Compound, Space group, Theory, "Energy of mixing ΔE_mix (reference states: VCoSi and MoCoSi, both in space group F-43m) [meV atom⁻¹]"
vanadium molybdenum cobalt silicide VMoCo2Si2, P-4m2, MACE-MPA-0 (machine-learned potential), 11.77